DFT results

## SrGeH6 (Fm-3m)
rev-vdW-DF2 results
shear modulus (Hill average): 11.73 GPa
Young's modulus (Hill average): 30.62 GPa
elastic constant C11: 67.61 GPa
elastic constant C12: 5.37 GPa
elastic constant C44: 5.25 GPa

## Heusler NbRu₂Al
MS1 results
density of states within about 0.2 eV of the Fermi level: 0.040 states/eV per atom

## NiCu₂Al₃ (P4/mmm)
RPA@r2SCAN results
formation energy: -0.34 eV/atom

## NiAlSn (I4mm)
SevenNet-0 (machine-learned potential) results
remark: without LO-TO splitting
highest zone-center phonon: 224 cm-1